Calculated properties

amorphous indium gallium zinc oxide with an atomic ratio of In:Ga:Zn = 1:1:2, Zn atom (bonded to 4 O; 3.89 Å from the defect) at an O vacancy holding two H (charge 0; as two H on metals; the missing O was bonded to 1 In, 1 Ga and 2 Zn; nearest metals In at 2.1 Å, Zn at 2.1 Å, Zn at 2.1 Å, Ga at 2.5 Å and Zn at 3.4 Å) | LAK on r2SCAN geometries (remark: such values missed their lab check; a learned potential made the glass) | ⁶⁷Zn C_Q: 23.1 MHz